[PBEsol] δ-hafnium nitride, Mg_Hf, 1 in 27 (remark: doubtful): ΔE_sub = 1.2 eV
[SevenNet-l3i5 (machine-learned potential)] ZnInGeN3 in P21, monoclinic, Si_Ge, 1 in 6: ΔE_sub = -2.2 eV
[vdW-DF-C09] Bi2Si3O9 in P63/m, hexagonal, Se_Bi, 1 in 4 (remark: doubtful: it includes the strain energy of another functional's geometry): ΔE_sub = 5.4 eV
[MS-PBEl] As2S5 in Fdd2, Se substituting for S (next to 2 As), 1 in 30 (remark: doubtful: it includes the strain energy of another functional's geometry): ΔE_sub = 0.0 eV
[r2SCAN+SOC] YAlC in Cmcm, Ge substituting for Al, 1 in 12 (remark: doubtful: it includes the strain energy of another functional's geometry): ΔE_sub = 0.7 eV
[SCAN+rVV10] Ca2Zn7Al in P-4m2, tetragonal, Ta_Ca, 1 in 8 (remark: doubtful: it includes the strain energy of another functional's geometry): ΔE_sub = 2.7 eV
[r2SCAN+SOC] Au4InBiSb2 in I4/mmm, tetragonal, As_Bi, 1 in 4: ΔE_sub = 0.1 eV
[vdW-DF3-opt1] MgHg6Te7 in Cm, Se substituting for Te (site 7 of 7), 1 in 21: ΔE_sub = -0.1 eV
[PET-OMAD-S (machine-learned potential)] Sr2PdGa10 in I4/mmm, tetragonal, Na_Sr, 1 in 4: ΔE_sub = 1.6 eV
[HSE06] Ge3N4 (germanium nitride) in I41/amd, tetragonal, Ru_Ge (6-fold site), 1 in 12 (remark: doubtful: it includes the strain energy of another functional's geometry): ΔE_sub = 1.3 eV
[PBEsol] TiNbFe4 in F-43m, cubic, Co_Fe, 1 in 16: ΔE_sub = 0.0 eV
[HSE06] 4H-ZnS in P63mc, Zr substituting for Zn (site 2 of 2), 1 in 16 (remark: doubtful: it includes the strain energy of another functional's geometry): ΔE_sub = 1.1 eV
[PBEsol+D3] AlGeP in P3m1, trigonal, Pb_Ge (next to 1 Al and 3 Ge), 1 in 8 (remark: doubtful: it includes the strain energy of another functional's geometry): ΔE_sub = 1.2 eV
[r2SCAN] hexagonal Laves phase ZrV2, Ti_V (site 2 of 2), 1 in 24: ΔE_sub = 0.3 eV
[r2SCAN+D3(BJ)] TiGeTe4 in Cmc21, orthorhombic, Sb_Te (site 4 of 4), 1 in 24: ΔE_sub = 0.7 eV
[PBEsol] Mg9LaY2 in R-3m, rhombohedral, Sr_La, 1 in 4: ΔE_sub = 0.0 eV